Formula, Space group, System, Functional, Remark, Result
ZnCdSn₂Sb₄, I4̄, -, WC, -, volume 33.4 Å³/atom
Mg5RhIn2, Amm2, -, PBEsol, -, density of states within about 0.4 eV of the Fermi level 0.314 states/eV per atom; energy of mixing from Rh3In and Mg3In in the P63/mmc structure -91.90 meV/atom
Hf₄GeC₂P(112̄0), P6̄m2, 8.3 Å film, rev-vdW-DF2, doubtful: it includes the strain energy of another functional's geometry, surface energy 2.57 J/m2
Au₃AgSn₃, R3̄, -, PBEsol, -, density of states within about 0.4 eV of the Fermi level 0.347 states/eV per atom; shear modulus (Hill average) 10.74 GPa; Young's modulus (Hill average) 30.57 GPa; elastic constant C11 100.4 GPa; elastic constant C12 71.63 GPa; elastic constant C13 39.09 GPa